Calculated properties

DFT (PBEsol) run on Ag2Bi2SeS3 (R-3m) (remark: doubtful: the gap is so narrow that the bands may be inverted) finished: hole effective mass mh* harmonically averaged over directions = 0.332 m_e
DFT (r2SCAN) run on MgCdZn2Si2O8 (C2/m) finished: hole effective mass mh* harmonically averaged over directions = 1.123 m_e, enthalpy of mixing ΔH_mix from the Imma end members MgZnSiO4 and CdZnSiO4 = 20.23 meV atom⁻¹
optB88-vdW run on W3S4Se2 (Cm) finished: hole effective mass mh* harmonically averaged over directions = 0.732 m_e
DFT (PBE) run on Na5Li3HfO6 (R3) (remark: doubtful) finished: hole effective mass mh* harmonically averaged over directions = 5.581 m_e